First-principles data

compound & symmetry & system & functional & remark & result \\
\hline
metallic silver & Fm-3m & W substituting for Ag at an intrinsic stacking fault (ISF) on (111) & PBEsol on r2SCAN geometries & not checked against measurements; this method finds another magnetic state & E_seg at the site nearest the fault plane, negative for binding 0.094 eV; E_seg at the most stable site near the fault, negative for binding 0.002 eV \\
cubic zinc(II) sulfide & - & S-site Cl (ClS), ground-state configuration in each charge state & DD-r2SCAN & not checked against measurements & one third of the trace of the isotropic elastic dipole tensor, Tr(P)/3, in the +1 charge state with the Fermi energy at the valence-band edge (positive if the defect expands the lattice) 4.1 eV \\
single Ta atom on freestanding pristine monolayer 1H-MoTe2 & - & - & HSE06+rVV10 on r2SCAN+rVV10 geometries & not checked against measurements; the top is a crossing of two electronic states; assumes that the spin changes freely & penetration barrier through the sheet from the most stable site 4.98 eV \\
ordered Hf0.5Zr0.5O2 & Pc & Hf-site Ti (TiHf), polar orthorhombic phase, Hf and Zr in alternate (001) planes, charge -1, spin 1/2, about C1 symmetry, nucleus: Ti with 7 O at 2.03 to 2.42 Å, part of the defect and with the most spin & PBEsol on HSE06 geometries & transition-metal guests' couplings missed their lab check; the orbital term is left out, and may be large & titanium-47 axial hyperfine parameter b, defined by A∥ = a + 2b 15.5 MHz \\
Si(OH)(NH2)2(NHSiH3) + H2O → SiH3(NH2) + Si(OH)2(NH2)2 (in water) & - & purely implicit solvation in pure water, undissociated molecules at 1 M & ωB97M-V/C-PCM//B3LYP-D4 & checked against only a few measurements & ΔG of reaction (25 °C) -42.7 kJ mol⁻¹ \\
trisilicon tetranitride & P6_3/m & β-Si3N4 prototype, stretched along [10-10] with all other strains free to relax & GGA-PBEsol & - & true stress at 1% elongation 3.16 GPa; true stress at 2.5% elongation 8.02 GPa; true stress at 5% elongation 16.3 GPa; true stress at 7.5% elongation 24.5 GPa; true stress at 10% elongation 32.7 GPa; true stress at 12.5% elongation 40.3 GPa \\
H-terminated Si(001)-(2×1) under −1.5% biaxial strain & - & reaction H* + H* → H2(g) (recombinative desorption) at neighbouring atoms of two dimers in one row (Si-H and Si-H), surface supercell of 2.29 nm² & r2SCAN+rVV10 & this method missed its lab check on barriers & activation barrier 2.34 eV; Ea,rev (from adsorbed products) 0.05 eV; effective energy barrier including the desorption step (largest climb from any state to any later state) 2.34 eV \\
gas-phase formation of ZrHF3 and AlH2F from ZrF4 and AlH3 via ligand exchange & - & - & ωB97X-D3(BJ) & - & Zr-H distance (new bond, first product) 1.85 Å; Mayer's bond order for the new zirconium-hydrogen bond in the first-listed product 0.97; Hirshfeld partial charge on the Zr atom of the first product 0.95 e; interatomic distance R(Al-F) of the newly created bond in the second product 1.66 Å; Mayer bond order of the new Al-F bond in the second product 1.08; Hirshfeld charge of the aluminum atom in the second product 0.61 e \\
gas-phase H2 activation by Pt(PF3)3 through oxidative addition to yield PtH2(PF3)3 & - & - & ωB97X-D3(BJ) & - & S(TS) − ΣS(isolated starting reactants) at 298 K and 1 bar for step 2 of 2 on the singlet path -103.9 J/(mol K); ZPE correction to the TS enthalpy relative to the isolated reactants (singlet surface, step 2 of 2) 7.3 kJ mol⁻¹ \\
amorphous InGaZnO4 & - & Ga atom (neighbours O at 1.81, 1.81 and 1.86 Å; nearest metal Ga at 3.16 Å; 1.88 Å from the defect) with the most spin in its sphere at an O vacancy (charge +1; the missing O was bonded to 2 In and 1 Ga; nearest metals In at 1.7 Å, Ga at 1.9 Å, In at 2.3 Å, Ga at 3.7 Å and Ga at 3.7 Å) & r²SCAN & a learned potential made the glass; this form is never the stable one in HSE06 & s contribution to the local spin moment in the PAW sphere 0.044 electrons; p component of the local spin magnetization in the PAW sphere 0.065 electrons; d-orbital spin population in the atom's PAW sphere 0.013 electrons \\
lead-doped HfO2 in the polar Pca2_1 phase, Pb on 6.25% of cation sites with compensating V_O on 3.12% of O sites & - & fully relaxed, one Hf30Pb2O62 SQS, lowest unconstrained polarization switching pathway found for 32 f.u. & HSE06 on r2SCAN+rVV10 geometries & not checked against measurements & ferroelectric switching barrier 41.3 meV per formula unit \\
solid Ru(C5H4Me)(CO)2Cl & - & molecular crystal in the P21/c structure, primitive cell of 4 formula units & r2SCAN+rVV10//rev-vdW-DF2 & the same calculation in rev-vdW-DF2 missed its lab check on differences between like compounds & magnitude of the static lattice energy (vibrations neglected) 108.3 kJ mol⁻¹; heat of sublimation at 298 K 103.0 kJ mol⁻¹ \\